{"compound": "orthorhombic CaAgPO4", "space_group": "#63", "method": "at 0 K, the Pockels tensor", "maximum clamped Pockels coefficient r^S [pm/V]": 0.00, "maximum clamped EO figure of merit n³r/ε_r (ε_r in the field direction) [pm/V]": 0.00, "maximum clamped electro-optic figure of merit n³r [pm/V]": 0.0}